W (Im-3m), ordered alloy with Hf on 1 of 16 W sites, neutral W15Hf cell of symmetry Pm-3m, in tension along [100], other stresses relaxed by r2SCAN => distance between the W-W neighbours that the load stretches most (at 12.5% tensile strain) 3.669 Å, distance between the W-W neighbours that the load stretches most (at 15% tensile strain) 3.783 Å, distance between the W-W neighbours that the load stretches most (at 17.5% tensile strain) 3.899 Å, distance between the W-W neighbours that the load stretches most (at 20% tensile strain) 4.030 Å